DFT results

formula  symmetry  system  method  atomic volume [Å^3/atom]
Ta2NSe  R-3m  no spin  r2SCAN meta-GGA  15.7